Simulation summary

Formula; Case; Method; Remark; Length of the shortest titanium–nitrogen bond [Å]; Length of the longest titanium–nitrogen bond [Å]; d(Ti–S_ads) [Å]
TiN(100) (clean surface); "surface Ti atom (bonded to 5 N, and to S of the adsorbate; level with the adsorbate-free surface's top heavy atom) beside reacted SOCl2 (split into OS (on Ti) and 2 × Cl (on Ti)), coverage 0.86 × 10¹⁴ cm⁻²"; r2SCAN+rVV10; other products may be lower; 2.11; 2.18; 2.41